| compound | symmetry | theory | cell volume per atom [Å^3/atom] |
|---|---|---|---|
| cubic CsRbAgInCl6 | F-43m, No. 216 | revPBE | 32 |